Relaxed structures from a DFT study of these cases:
- an N vacancy with added H near the interface of Si3N4 on Si(001)
- an N vacancy near the interface of Si3N4 on Si(001)

They can include metastable forms and reference structures, such as a clean host or a free molecule. Learned potentials proposed many of the starting structures, and made any amorphous part.

A periodic cell (H19N71Si163), relaxed in r2SCAN:
253
Lattice="11.5491 0 0 0 11.5491 0 0.5542 0.4135 28.1478" pbc="T T T"
N 6.846 3.523 0.024
Si 6.553 8.946 0.033
N 11.389 5.003 0.076
N 6.545 10.636 0.106
H 0.09 5.971 0.242
N 4.027 3.926 0.47
N 4.151 0.215 0.557
Si 9.707 0.448 0.789
Si 9.92 4.535 0.981
Si 9.715 8.461 0.961
Si 2.468 3.448 1.143
Si 5.633 3.795 1.217
Si 2.543 11.514 1.223
Si 2.816 7.721 1.332
Si 5.64 11.412 1.401
Si 5.212 7.832 1.547
Si 9.965 2.354 2.221
Si 2.126 5.661 2.35
Si 9.769 6.378 2.37
Si 5.886 5.806 2.512
Si 9.633 10.197 2.48
Si 5.989 1.913 2.578
Si 2.167 9.638 2.578
Si 2.264 1.795 2.705
Si 5.722 9.681 2.926
Si 8.034 2.158 3.732
Si 0.184 6.056 3.704
Si 0.202 2.143 3.794
Si 7.877 6.049 3.777
Si 0.103 9.884 3.771
Si 3.971 5.773 3.897
Si 7.829 9.849 3.957
Si 4.146 1.929 4.059
Si 3.848 9.738 4.223
Si 0.189 4.108 5.115
Si 7.937 4.078 5.126
Si 0.174 7.927 5.148
Si 0.172 0.222 5.205
Si 7.902 0.268 5.238
Si 4.056 3.928 5.31
Si 3.962 7.706 5.33
Si 7.861 7.888 5.251
Si 4.016 0.122 5.505
Si 9.839 4.061 6.527
Si 9.82 0.183 6.616
Si 2.071 4.034 6.572
Si 6.03 4.034 6.575
Si 5.945 7.847 6.622
Si 2.031 7.852 6.622
Si 9.82 7.864 6.566
Si 2.023 0.205 6.7
Si 6.024 0.189 6.704
Si 9.83 2.157 7.933
Si 9.83 5.953 7.95
Si 2.053 2.159 7.998
Si 5.995 2.153 8.001
Si 2.068 5.937 7.969
Si 5.986 5.936 7.98
Si 2.08 9.771 7.99
Si 5.993 9.765 8.008
Si 9.824 9.773 7.97
Si 4.021 2.163 9.312
Si 7.932 2.16 9.339
Si 4.022 5.964 9.301
Si 7.911 5.954 9.335
Si 4.029 9.782 9.329
Si 11.706 2.16 9.37
Si 11.731 5.94 9.354
Si 0.185 9.753 9.375
Si 7.916 9.752 9.376
Si 4.028 0.197 10.617
Si 7.936 0.204 10.642
Si 11.74 0.186 10.65
Si 4.016 4.08 10.699
Si 7.916 4.074 10.745
Si 4.03 7.851 10.72
Si 11.743 4.073 10.765
Si 7.907 7.822 10.77
Si 11.751 7.823 10.769
Si 5.973 0.224 11.927
Si 2.119 0.22 11.994
Si 9.848 11.708 12.024
Si 2.136 4.096 12.129
Si 5.938 4.095 12.054
Si 9.838 4.089 12.131
Si 5.941 7.835 12.112
Si 9.835 7.792 12.148
Si 2.138 7.837 12.153
Si 5.917 2.127 13.306
Si 9.892 2.101 13.348
Si 6.002 9.876 13.287
Si 2.165 2.125 13.395
Si 9.829 9.776 13.384
Si 2.091 9.864 13.359
Si 2.166 5.939 13.649
Si 5.915 5.921 13.572
Si 9.858 5.925 13.649
Si 7.887 2.034 14.518
Si 4.074 10.01 14.586
Si 11.811 2.101 14.743
Si 7.884 9.743 14.69
Si 4.069 2.173 14.79
Si 11.733 9.787 14.753
Si 7.842 5.869 14.934
Si 4.071 5.943 15.137
Si 11.816 5.931 15.083
Si 7.878 11.739 15.911
Si 4.148 8.232 16.015
Si 4.045 0.269 16.135
Si 7.903 3.755 16.055
Si 11.683 11.733 16.071
Si 7.798 7.88 16.173
Si 11.854 3.851 16.349
Si 11.866 7.998 16.31
Si 4.092 3.787 16.552
H 9.605 9.809 17.119
Si 9.697 0.682 17.293
Si 9.796 3.157 17.292
Si 9.768 8.324 17.325
Si 2.377 8.669 17.438
Si 6.067 11.721 17.378
Si 2.046 11.753 17.439
Si 5.943 8.566 17.491
Si 6.213 3.226 17.627
Si 2.097 3.28 17.969
N 6.139 10.172 18.182
N 2.17 10.235 18.313
N 6.304 1.569 18.448
N 1.712 1.595 18.551
N 2.754 7.435 18.572
H 11.838 5.204 18.739
N 5.678 7.482 18.819
N 9.598 3.986 18.872
N 6.624 4.345 18.934
H 6.416 6.795 18.942
H 6.894 10.133 18.88
N 4.141 5.176 19.384
Si 4.182 6.902 19.416
Si 1.125 7.333 19.441
N 11.162 9.95 19.434
Si 9.918 11.141 19.403
Si 9.986 8.63 19.621
Si 8.116 4.07 19.707
Si 11.001 4.5 19.702
Si 1.264 10.118 19.82
Si 0.74 1.318 20.008
N 8.795 10.044 20.11
N 10.633 0.915 20.212
Si 6.386 1.689 20.205
Si 5.391 4.325 20.191
Si 2.64 4.831 20.153
H 10.004 1.707 20.294
H 1.355 3.454 20.296
N 0.411 3.036 20.46
N 1.714 6.198 20.623
N 1.581 8.684 20.576
N 7.769 2.627 20.655
N 5.076 2.722 20.674
N 1.548 11.533 20.838
H 6.163 8.758 20.916
H 3.946 10.119 20.913
N 9.274 7.758 20.999
N 8.339 5.057 21.109
N 4.099 7.156 21.194
N 10.861 5.122 21.308
N 5.969 0.572 21.488
Si 2.481 7.602 21.468
H 6.517 5.803 21.633
Si 8.353 9.221 21.562
N 5.781 5.111 21.687
Si 9.507 6.187 21.726
N 6.62 9.24 21.691
N 3.132 4.386 21.796
N 3.978 10.399 21.893
Si 8.27 3.593 22.009
Si 11.218 3.563 22.016
Si 4.877 1.807 22.138
Si 4.286 5.724 22.223
Si 2.645 11.472 22.226
N 3.162 1.585 22.344
N 9.789 2.791 22.337
Si 5.691 10.575 22.267
H 11.574 8.701 22.439
Si 2.536 3.126 22.821
H 11.032 11.494 22.782
N 11.276 7.946 23.046
N 0.828 3.047 23.12
N 2.376 8.008 23.07
N 8.946 9.534 23.22
N 9.244 6.423 23.449
N 8.006 3.787 23.719
N 8.222 0.936 23.832
N 5.433 2.037 23.8
Si 9.793 8.089 23.831
N 2.086 10.816 23.784
N 10.885 11.505 23.791
Si 9.122 2.392 23.871
N 4.21 5.945 23.929
Si 1.074 7.409 23.927
N 6.046 10.821 23.98
N 1.333 5.766 24.089
H 4.44 7.903 24.207
Si 2.659 9.209 24.246
Si 9.218 11.064 24.159
Si 6.583 0.879 24.423
N 3.063 3.529 24.375
Si 8.382 5.306 24.502
H 0.589 5.261 24.564
N 4.293 8.808 24.646
Si 2.812 5.21 24.749
Si 12.008 2.739 24.778
Si 0.794 11.519 24.754
N 7.031 6.27 24.907
N 10.304 2.501 25.024
Si 5.48 5.63 25.033
Si 4.458 2.789 25.062
N 1.397 8.425 25.301
Si 5.542 9.759 25.256
N 1.303 1.475 25.484
N 10.092 8.394 25.55
N 5.221 4.127 25.797
N 8.8 10.831 25.84
N 11.961 4.061 25.869
N 9.122 4.851 26.018
N 11.884 10.71 26.136
N 6.572 1.002 26.168
Si 10.323 3.69 26.23
Si 11.664 9.03 26.247
N 3.919 1.713 26.294
N 6.978 8.825 26.273
Si 8.813 9.22 26.348
N 2.802 5.337 26.488
Si 6.764 7.063 26.454
N 4.743 10.563 26.5
N 5.184 6.511 26.585
Si 2.3 1.701 26.914
Si 5.034 0.617 26.982
H 4.018 10.028 26.96
Si 7.997 11.932 27.015
Si 1.411 4.554 27.147
Si 4.429 5.055 27.079
H 10.303 3.224 27.614
Si 8.585 5.062 27.683
N 7.803 6.569 27.686
Si 11.993 11.066 27.815
N 9.033 1.32 27.884
N 2.055 3.164 27.922
N 11.601 9.239 28.017
N 2.032 11.874 27.977
H 7.732 2.967 28.114
H 8.39 7.3 28.076
H 2.987 8.319 28.05
N 8.837 9.001 28.059

A periodic cell (H19N71Si163), relaxed in r2SCAN:
253
Lattice="11.5491 0 0 0 11.5491 0 0.5542 0.4135 28.1478" pbc="T T T"
N 6.84 3.523 0.013
Si 6.554 8.945 0.033
N 11.381 5.008 0.063
N 6.549 10.635 0.106
H 0.087 5.973 0.237
N 4.021 3.937 0.454
N 4.152 0.217 0.553
Si 9.706 0.452 0.789
Si 9.913 4.54 0.971
Si 9.711 8.46 0.963
Si 2.464 3.457 1.133
Si 5.626 3.798 1.205
Si 2.544 11.518 1.222
Si 2.814 7.725 1.331
Si 5.641 11.414 1.398
Si 5.21 7.833 1.546
Si 9.963 2.359 2.217
Si 2.122 5.664 2.347
Si 9.767 6.378 2.368
Si 5.883 5.805 2.507
Si 9.63 10.199 2.479
Si 5.986 1.917 2.571
Si 2.166 9.642 2.576
Si 2.265 1.803 2.698
Si 5.72 9.682 2.924
Si 8.031 2.161 3.727
Si 0.182 6.055 3.703
Si 0.201 2.145 3.789
Si 7.874 6.048 3.774
Si 0.101 9.885 3.769
Si 3.968 5.773 3.894
Si 7.827 9.85 3.956
Si 4.144 1.931 4.055
Si 3.847 9.738 4.222
Si 0.188 4.107 5.114
Si 7.934 4.078 5.124
Si 0.172 7.927 5.146
Si 0.171 0.224 5.201
Si 7.898 0.27 5.235
Si 7.859 7.888 5.248
Si 4.054 3.928 5.309
Si 3.96 7.706 5.328
Si 4.013 0.124 5.501
Si 9.836 4.06 6.526
Si 9.818 0.183 6.612
Si 2.07 4.033 6.572
Si 6.029 4.034 6.575
Si 5.943 7.845 6.62
Si 2.029 7.85 6.621
Si 9.818 7.863 6.563
Si 2.021 0.204 6.698
Si 6.021 0.189 6.701
Si 9.827 2.154 7.933
Si 9.829 5.952 7.948
Si 2.051 2.157 7.999
Si 5.993 2.151 8.001
Si 2.067 5.936 7.969
Si 5.985 5.935 7.979
Si 2.079 9.77 7.988
Si 5.991 9.764 8.005
Si 9.822 9.772 7.966
Si 4.021 2.161 9.313
Si 7.929 2.155 9.341
Si 4.021 5.962 9.301
Si 7.911 5.952 9.334
Si 4.028 9.78 9.327
Si 11.703 2.157 9.369
Si 11.728 5.937 9.353
Si 7.915 9.75 9.372
Si 11.732 9.751 9.372
Si 4.028 0.194 10.619
Si 7.933 0.197 10.643
Si 11.737 0.182 10.65
Si 4.017 4.078 10.701
Si 7.916 4.071 10.744
Si 4.03 7.849 10.72
Si 11.741 4.07 10.765
Si 7.907 7.821 10.768
Si 11.748 7.821 10.767
Si 5.971 0.214 11.932
Si 2.116 0.217 11.992
Si 9.845 11.703 12.025
Si 2.135 4.092 12.127
Si 5.941 4.091 12.056
Si 9.836 4.084 12.133
Si 5.942 7.83 12.112
Si 9.833 7.79 12.148
Si 2.135 7.834 12.151
Si 5.923 2.12 13.305
Si 9.891 2.095 13.35
Si 5.998 9.865 13.297
Si 2.165 2.121 13.393
Si 9.827 9.771 13.389
Si 2.087 9.861 13.357
Si 2.163 5.936 13.645
Si 5.917 5.92 13.573
Si 9.855 5.923 13.648
Si 7.889 2.026 14.526
Si 4.065 9.998 14.592
Si 11.811 2.103 14.742
Si 7.884 9.738 14.698
Si 4.074 2.168 14.781
Si 11.734 9.796 14.756
Si 7.843 5.865 14.94
Si 4.07 5.931 15.131
Si 11.811 5.928 15.08
Si 7.887 11.731 15.924
Si 4.13 8.216 16.021
Si 4.053 0.263 16.127
Si 7.906 3.75 16.06
Si 11.691 11.739 16.079
Si 7.797 7.876 16.185
Si 11.853 3.853 16.346
Si 11.854 8 16.302
Si 4.084 3.783 16.534
H 9.614 9.822 17.118
Si 9.707 0.685 17.304
Si 9.799 3.153 17.298
Si 9.765 8.339 17.34
Si 6.068 11.707 17.38
Si 2.064 11.765 17.436
Si 5.927 8.549 17.488
Si 2.36 8.651 17.455
Si 6.205 3.22 17.62
Si 2.102 3.308 17.957
N 6.13 10.153 18.189
N 2.191 10.238 18.312
N 6.299 1.56 18.445
N 1.762 1.619 18.528
N 2.69 7.391 18.607
H 11.785 5.287 18.756
N 5.632 7.432 18.785
N 9.613 3.962 18.885
N 6.61 4.342 18.932
H 6.372 6.747 18.911
H 6.895 10.117 18.876
N 4.078 5.135 19.414
Si 4.146 6.848 19.4
N 11.19 9.977 19.448
Si 9.965 11.187 19.43
Si 1.083 7.397 19.466
Si 10.012 8.66 19.633
Si 8.116 4.067 19.698
Si 11.059 4.429 19.702
Si 1.288 10.176 19.823
Si 0.819 1.45 20.017
Si 2.542 4.648 20.099
N 8.837 10.086 20.142
N 10.71 0.981 20.183
Si 6.384 1.682 20.202
H 10.07 1.766 20.241
Si 5.37 4.304 20.181
N 0.517 3.15 20.464
N 1.609 8.73 20.585
N 7.757 2.63 20.652
N 5.061 2.702 20.669
N 1.669 6.204 20.681
N 1.586 11.585 20.829
H 6.176 8.748 20.923
H 3.998 10.253 20.858
N 9.28 7.771 20.996
N 8.334 5.058 21.101
H 0.856 5.878 21.239
N 4.092 7.13 21.168
N 10.87 5.143 21.312
N 5.972 0.564 21.489
Si 2.559 7.724 21.491
H 6.476 5.79 21.636
Si 8.37 9.235 21.567
N 5.752 5.083 21.679
Si 9.495 6.19 21.711
N 6.634 9.239 21.691
N 3.071 4.354 21.768
N 3.984 10.386 21.872
Si 11.243 3.523 21.971
Si 8.273 3.593 22
Si 4.883 1.799 22.143
Si 4.24 5.676 22.19
Si 2.655 11.472 22.228
N 9.789 2.798 22.331
Si 5.7 10.57 22.269
N 3.177 1.57 22.367
H 11.584 8.752 22.489
Si 2.511 3.097 22.812
H 11.034 11.53 22.783
N 11.291 7.956 23.046
N 0.813 3.011 23.124
N 2.393 8.028 23.094
N 8.955 9.536 23.228
N 9.247 6.43 23.44
N 8.002 3.791 23.71
N 8.227 0.936 23.83
N 5.442 2.038 23.8
Si 9.799 8.088 23.83
N 2.096 10.814 23.792
N 10.893 11.508 23.793
Si 9.123 2.398 23.862
N 4.191 5.931 23.897
Si 1.084 7.418 23.936
N 6.051 10.82 23.981
N 1.331 5.767 24.053
H 4.446 7.91 24.202
Si 9.225 11.068 24.162
Si 2.667 9.22 24.285
Si 6.59 0.88 24.423
N 3.057 3.521 24.358
H 0.576 5.257 24.507
Si 8.377 5.31 24.489
Si 2.803 5.196 24.731
N 4.304 8.81 24.652
Si 11.992 2.731 24.779
Si 0.799 11.521 24.757
N 7.021 6.273 24.886
N 10.29 2.498 25.03
Si 5.467 5.633 25.005
Si 4.453 2.788 25.051
N 1.405 8.418 25.318
Si 5.554 9.761 25.261
N 1.297 1.476 25.491
N 10.097 8.392 25.552
N 5.211 4.133 25.78
N 8.806 10.831 25.842
N 11.953 4.067 25.854
N 9.116 4.862 26.008
N 11.891 10.705 26.136
N 6.575 1.001 26.168
Si 10.315 3.7 26.222
N 3.918 1.716 26.29
N 6.978 8.828 26.266
Si 11.662 9.028 26.256
Si 8.814 9.219 26.346
Si 6.753 7.063 26.435
N 2.792 5.339 26.468
N 4.743 10.567 26.497
N 5.17 6.518 26.557
Si 2.299 1.706 26.914
Si 5.034 0.622 26.979
H 4.035 10.024 26.974
Si 7.999 11.933 27.016
Si 1.402 4.558 27.133
Si 4.42 5.062 27.06
H 10.298 3.24 27.608
Si 8.576 5.066 27.673
N 7.785 6.569 27.672
Si 11.993 11.069 27.815
N 9.032 1.325 27.885
N 2.05 3.171 27.914
H 2.987 8.324 28.048
N 11.599 9.241 28.021
N 2.032 11.878 27.978
H 7.731 2.968 28.11
H 8.372 7.301 28.062
N 8.836 8.994 28.057

A periodic cell (H19N71Si163), relaxed in r2SCAN:
253
Lattice="11.5491 0 0 0 11.5491 0 0.5542 0.4135 28.1478" pbc="T T T"
N 6.844 3.517 0.016
Si 6.548 8.939 0.03
N 11.382 4.996 0.075
N 6.543 10.628 0.106
H 0.087 5.963 0.242
N 4.024 3.924 0.466
N 4.15 0.208 0.555
Si 9.707 0.443 0.791
Si 9.91 4.534 0.975
Si 9.709 8.455 0.961
Si 2.467 3.443 1.141
Si 5.632 3.79 1.209
Si 2.542 11.508 1.222
Si 2.812 7.716 1.331
Si 5.638 11.407 1.399
Si 5.208 7.826 1.545
Si 9.963 2.352 2.217
Si 2.123 5.655 2.347
Si 9.766 6.374 2.368
Si 5.884 5.8 2.507
Si 9.632 10.192 2.479
Si 5.988 1.909 2.573
Si 2.166 9.632 2.576
Si 2.265 1.79 2.702
Si 5.72 9.675 2.924
Si 8.033 2.155 3.727
Si 0.183 6.051 3.701
Si 0.201 2.141 3.789
Si 7.874 6.045 3.774
Si 0.102 9.879 3.768
Si 3.969 5.768 3.893
Si 7.828 9.845 3.954
Si 4.146 1.925 4.056
Si 3.847 9.733 4.221
Si 0.19 4.104 5.112
Si 7.936 4.074 5.122
Si 0.175 7.922 5.144
Si 0.172 0.219 5.199
Si 7.901 0.265 5.233
Si 7.86 7.884 5.247
Si 4.056 3.923 5.308
Si 3.962 7.701 5.327
Si 4.016 0.119 5.501
Si 9.839 4.057 6.523
Si 9.82 0.18 6.609
Si 2.072 4.031 6.57
Si 6.031 4.031 6.572
Si 2.031 7.848 6.619
Si 5.945 7.843 6.617
Si 9.82 7.859 6.559
Si 2.023 0.202 6.696
Si 6.024 0.186 6.699
Si 9.831 2.152 7.928
Si 9.832 5.949 7.944
Si 5.996 2.15 7.997
Si 2.053 2.155 7.997
Si 2.07 5.934 7.967
Si 5.988 5.933 7.976
Si 2.082 9.768 7.985
Si 5.995 9.761 8.001
Si 9.826 9.768 7.96
Si 4.024 2.161 9.309
Si 7.934 2.156 9.334
Si 11.731 5.937 9.35
Si 4.025 5.963 9.298
Si 7.915 5.952 9.329
Si 4.032 9.78 9.323
Si 11.705 2.155 9.367
Si 0.184 9.749 9.367
Si 7.92 9.748 9.365
Si 4.032 0.194 10.614
Si 7.94 0.197 10.631
Si 11.738 0.179 10.646
Si 4.021 4.079 10.696
Si 7.922 4.072 10.737
Si 4.034 7.851 10.717
Si 11.742 4.07 10.761
Si 7.914 7.822 10.761
Si 11.75 7.821 10.763
Si 5.982 0.214 11.918
Si 2.12 0.211 11.985
Si 5.947 4.094 12.047
Si 9.845 11.703 12.021
Si 2.137 4.094 12.12
Si 9.839 4.088 12.129
Si 2.138 7.838 12.144
Si 5.951 7.836 12.103
Si 9.836 7.794 12.147
Si 5.942 2.119 13.29
Si 9.895 2.098 13.341
Si 6.012 9.871 13.288
Si 2.158 2.118 13.379
Si 9.829 9.775 13.39
Si 2.092 9.861 13.359
Si 2.159 5.941 13.635
Si 5.93 5.925 13.562
Si 9.858 5.928 13.647
Si 7.899 2.033 14.526
Si 4.081 9.992 14.581
Si 4.081 2.123 14.743
Si 11.81 2.105 14.735
Si 7.886 9.741 14.703
Si 11.735 9.802 14.756
Si 7.846 5.872 14.942
Si 4.076 5.94 15.102
Si 11.814 5.941 15.077
Si 7.9 11.74 15.924
Si 4.137 8.217 16.018
Si 4.058 0.249 16.127
Si 7.919 3.757 16.063
Si 11.693 11.749 16.081
Si 7.796 7.879 16.195
Si 11.854 3.86 16.329
Si 11.853 8.011 16.307
Si 4.087 3.749 16.455
H 9.607 9.839 17.101
Si 9.714 0.701 17.313
Si 9.811 3.169 17.31
Si 9.765 8.36 17.342
Si 2.362 8.677 17.434
Si 6.079 11.711 17.374
Si 2.067 11.772 17.439
Si 5.925 8.554 17.499
Si 6.218 3.204 17.615
Si 2.087 3.321 17.939
N 6.152 10.162 18.179
N 2.191 10.245 18.31
N 6.301 1.559 18.448
H 4.074 4.866 18.431
N 1.783 1.634 18.525
N 2.719 7.417 18.559
H 11.775 5.299 18.713
N 5.607 7.484 18.836
N 9.627 3.984 18.893
N 6.593 4.333 18.935
H 6.92 10.131 18.863
H 6.407 6.955 19.168
N 4.076 5.152 19.413
Si 1.084 7.347 19.44
N 11.193 9.998 19.45
Si 9.983 11.218 19.447
Si 4.113 6.937 19.454
Si 10.015 8.682 19.632
Si 8.12 4.081 19.692
Si 11.068 4.499 19.722
Si 1.293 10.156 19.829
Si 0.857 1.471 20.023
N 10.743 1.028 20.171
Si 6.397 1.677 20.209
H 10.106 1.815 20.219
Si 5.404 4.283 20.229
Si 2.376 4.66 20.177
N 8.847 10.122 20.158
N 0.592 3.21 20.472
N 7.765 2.64 20.646
N 1.659 6.182 20.603
N 1.593 8.695 20.566
N 5.067 2.695 20.679
N 1.599 11.581 20.824
H 6.187 8.791 20.89
H 3.953 10.097 20.927
N 9.272 7.788 20.987
N 8.306 5.078 21.095
N 4.044 7.109 21.197
N 10.835 5.15 21.316
N 5.984 0.566 21.497
Si 2.424 7.572 21.47
Si 8.374 9.251 21.569
N 5.731 5.112 21.682
H 6.481 5.791 21.654
Si 9.492 6.204 21.708
N 6.637 9.246 21.683
N 3.088 4.355 21.77
N 3.993 10.387 21.904
Si 8.298 3.603 21.991
Si 11.259 3.575 21.978
Si 4.886 1.789 22.155
Si 4.221 5.684 22.22
Si 2.658 11.466 22.228
N 9.812 2.81 22.323
Si 5.702 10.57 22.273
N 3.18 1.568 22.372
H 11.572 8.73 22.479
Si 2.518 3.098 22.822
H 11.032 11.521 22.784
N 0.82 3.022 23.129
N 2.361 7.991 23.071
N 11.27 7.952 23.055
N 8.944 9.541 23.234
N 9.223 6.439 23.436
N 8.009 3.791 23.697
N 8.228 0.938 23.828
N 5.445 2.037 23.807
Si 9.131 2.397 23.848
Si 9.783 8.09 23.835
N 2.085 10.802 23.781
N 10.889 11.507 23.793
N 4.183 5.927 23.921
Si 1.061 7.4 23.938
N 6.053 10.817 23.984
N 1.316 5.755 24.088
H 4.445 7.903 24.187
Si 2.655 9.196 24.242
Si 9.223 11.069 24.165
Si 6.594 0.877 24.427
N 3.061 3.518 24.367
H 0.566 5.244 24.548
Si 8.372 5.31 24.485
N 4.293 8.801 24.636
Si 11.994 2.724 24.781
Si 2.792 5.192 24.752
Si 0.797 11.511 24.753
N 7.013 6.264 24.893
N 10.291 2.493 25.024
Si 5.462 5.626 25.023
Si 4.455 2.783 25.061
N 1.397 8.414 25.307
Si 5.539 9.753 25.253
N 1.299 1.466 25.488
N 10.088 8.388 25.555
N 5.212 4.125 25.794
N 8.802 10.829 25.844
N 11.952 4.047 25.873
N 9.114 4.857 26.003
N 11.884 10.7 26.135
N 6.573 0.997 26.172
Si 10.309 3.69 26.221
Si 11.66 9.022 26.249
N 3.917 1.707 26.294
N 6.973 8.822 26.269
Si 8.809 9.217 26.348
Si 6.751 7.058 26.442
N 2.791 5.327 26.488
N 4.738 10.557 26.496
N 5.168 6.511 26.573
Si 2.298 1.694 26.915
Si 5.033 0.611 26.98
H 4.011 10.025 26.956
Si 7.997 11.928 27.019
Si 1.401 4.543 27.149
Si 4.42 5.053 27.074
H 10.271 3.227 27.605
Si 8.578 5.061 27.671
N 7.787 6.564 27.676
Si 11.991 11.059 27.813
N 9.029 1.315 27.893
N 2.052 3.156 27.925
H 2.982 8.315 28.049
N 11.597 9.233 28.018
N 2.03 11.866 27.978
H 7.735 2.962 28.112
H 8.375 7.295 28.064
N 8.831 8.992 28.059
